Simulation summary

B_Si at a Si dangling-bond site backed by three Si atoms near the Si(001)/Si2N2O interface, depth in Si = 1.0 Å, relative to interface 2 by HSE06 (remark: one site in one model; shallow levels aren't counted) -> stable charge state at the Si VBM 0.00 e, stable charge state with the Fermi level at the conduction band minimum of Si -1 e
interstitial H near the interface of HfO2/SiO2 on Si(110), 3.4 Å into the Si from interface 1, the upper (110) face of Si against SiO2, bonded to 2 Si at charge +1, bonded to 1 Si at charge -1 by r2SCAN (remark: one site in one model; shallow levels aren't counted; its depth differs with its charge) -> stable charge state at the Si VBM 1 e, stable charge state with the Fermi level at the conduction band minimum of Si -1 e
V_O near the interfaces of a Hf0.5Zr0.5O2/SiO2 bilayer on Si(001), 3.6 Å into the amorphous Hf0.5Zr0.5O2 from interface 2, the first interface of SiO2 with Hf0.5Zr0.5O2, at a site bonded to 1 Hf + 3 Zr by TASK (remark: one site in one model; shallow levels aren't counted; the defect moves or rebonds away from this site; a lower structure may be missing) -> stable charge state at the Si VBM 2 e, stable charge state with the Fermi level at the conduction band minimum of Si 0.00 e
a Si vacancy near the interface of Si3N4 on Si(001), 1.2 Å into the Si from interface 1, at a site bonded to 2 N + 2 Si by TASK (remark: one site in one model; shallow levels aren't counted; the defect moves or rebonds away from this site; includes a wider rearrangement of the stack; its rebonding leaves an atom further out short of a bond) -> stable charge state at the Si VBM 0.00 e, stable charge state with the Fermi level at the conduction band minimum of Si -1 e
Si vacancy with added H near the interface of SiO2 on Si(001) (model 2), depth in Si = 2.7 Å, relative to interface 1 by r2SCAN (remark: one site in one model; shallow levels aren't counted) -> stable charge state at the Si VBM 0.00 e, stable charge state with the Fermi level at the conduction band minimum of Si -1 e
P replacing one Si atom near the interface of the Al2O3/Si(001) stack after H addition, 3.2 Å deep in Si, interface 1, top Al2O3/Si(001) interface by HSE06 (remark: one site in one model; shallow levels aren't counted; the passivant doesn't stay bonded at the defect) -> stable charge state at the Si VBM 2 e, stable charge state with the Fermi level at the conduction band minimum of Si 0.00 e
a regular Si-Si bond with added OH near the interface of Si4O5N2 on Si(001), 1.0 Å into the Si from interface 1 by HISS (remark: one site in one model; shallow levels aren't counted; a lower structure may be missing; the defect moves or rebonds away from this site) -> stable charge state at the Si VBM 1 e, stable charge state with the Fermi level at the conduction band minimum of Si -1 e